DFT results

## FeCaSb₂ (space group P4/nmm), at 3 GPa
DFT (PBEsol) results
remark: doubtful
MAE per atom (> 0 for easy axis): -0.048 meV per atom

## CoZrHfSi₂ (space group I4̄m2)
DFT (PBEsol) results
remark: doubtful
MAE per atom (> 0 for easy axis): 0.061 meV per atom

## Mn2CoGe (space group P4/mmm), +3% biaxial strain in the (001) plane
DFT (PBEsol) results
remark: doubtful
MAE per atom (> 0 for easy axis): 0.111 meV per atom
MAE density (easy axis if positive): 1.496 MJ/m³

## Pt₆CrNb (space group P4/mmm)
DFT (PBEsol) results
remark: doubtful
MAE per atom (> 0 for easy axis): 0.163 meV per atom

## BaCo2Si (space group P63/mmc), -3.6% biaxial strain in the (0001) plane, other dimensions held
DFT (PBEsol) results
remark: doubtful
MAE per atom (> 0 for easy axis): -0.024 meV per atom

## FeCo4Mn (space group P6/mmm)
DFT (PBEsol) results
remark: doubtful
MAE per atom (> 0 for easy axis): -0.053 meV per atom
MAE density (easy axis if positive): -0.776 MJ/m³

## AlPt₂Mn (space group Cmmm), ε_biax = +2% in the (010) plane
DFT (PBEsol) results
remark: not the ground state; doubtful
MAE per atom (> 0 for easy axis): -0.198 meV per atom
MAE density (easy axis if positive): -2.199 MJ/m³

## Ir3PtNi2 (space group P3m1)
DFT (PBEsol) results
remark: doubtful
MAE per atom (> 0 for easy axis): 0.032 meV per atom
MAE density (easy axis if positive): 0.382 MJ/m³

## AgCo (space group R3̄m), at 8 GPa
DFT (PBEsol) results
remark: doubtful
MAE per atom (> 0 for easy axis): -0.089 meV per atom
MAE density (easy axis if positive): -1.090 MJ/m³

## RuFeCo4 (space group Pmmm), on the lattice of RuFeIr4
DFT (PBEsol) results
remark: doubtful
MAE per atom (> 0 for easy axis): -0.146 meV per atom
MAE density (easy axis if positive): -1.735 MJ/m³

## AgMnSc₂C (space group P4/mmm)
SOGGA results
remark: not the ground state; doubtful
MAE per atom (> 0 for easy axis): -0.094 meV per atom

## Al₄Ni₂Mn (space group R3̄m), using the MnPt₂Al₄ cell parameters
DFT (PBEsol) results
remark: doubtful
MAE per atom (> 0 for easy axis): -0.032 meV per atom
MAE density (easy axis if positive): -0.344 MJ/m³